AlN₅Sc₄ (space group C2/m) by PBE => bulk modulus B 203 GPa
Al₄As₃In₃Sb₄ (space group R3m) by PET-OMAD-S (machine-learned potential) => bulk modulus B 51 GPa